First-principles data

Q: What does DFT-r2SCAN give for NiTaNb2W4 [C2/m] (-3% biaxial strain in the (001) plane)?
A: The N(E) within ~0.2 eV of E<sub>F</sub> is 0.736 states/eV per atom, the total energy per atom referenced to zero strain is 37.63 meV/atom and the average in-plane stress (tensile positive) is -12.76 GPa.

Q: What does DFT (LDA) give for HfTi<sub>2</sub>S<sub>4</sub>Se<sub>2</sub> [P-3m1, #164]?
A: The N(E) within ~0.2 eV of E<sub>F</sub> is 0.203 states/eV per atom.

Task: estimate the DFT (LDA) result for CoPt<sub>2</sub> [I4/mmm, #139] (biaxially strained by +2% in the (001) plane, cell otherwise fixed).
Answer: N(E) within ~0.2 eV of E<sub>F</sub> 1.034 states/eV per atom, average electron speed at the Fermi level 3.987 10⁵ m/s, near-E<sub>F</sub> spin polarization -44.63 % and maximum local spin moment 1.944 Bohr magnetons

Q: What does DFT-PBEsol give for A15 Nb3Sn [Pm-3n] (remark: doubtful: the cells may differ in a second way, such as a distortion that only some of them made, so their differences needn't come from the stated change)?
A: The N(E) within ~0.2 eV of E<sub>F</sub> is 1.464 states/eV per atom.

Q: What does rev-vdW-DF2 give for CrPTe<sub>3</sub> [C2/m, #12] ((001)-plane biaxial strain: -1%)?
A: The N(E) within ~0.2 eV of E<sub>F</sub> is 0.361 states/eV per atom, the near-E<sub>F</sub> spin polarization is -3.20 %, the maximum local spin moment is 2.802 Bohr magnetons, the total energy per atom referenced to zero strain is 1.619 meV/atom and the average in-plane stress (tensile positive) is -0.993 GPa.

Task: estimate the rev-vdW-DF2 result for TaPt2S3Se3 [P3m1].
Answer: N(E) within ~0.2 eV of E<sub>F</sub> 0.274 states/eV per atom

Q: What does DFT-PBEsol give for Hf<sub>2</sub>MnFe<sub>3</sub> [R-3m, #166]?
A: The N(E) within ~0.2 eV of E<sub>F</sub> is 0.988 states/eV per atom, the near-E<sub>F</sub> spin polarization is 19.23 % and the maximum local spin moment is 1.591 Bohr magnetons.

Q: What does DFT-HSE06 give for Ni<sub>3</sub>N [P6<sub>3</sub>22, #182] ((10-10)-plane biaxial strain: +3%)?
A: The N(E) within ~0.2 eV of E<sub>F</sub> is 0.362 states/eV per atom, the total energy per atom referenced to zero strain is 16.04 meV/atom and the average in-plane stress (tensile positive) is 8.506 GPa.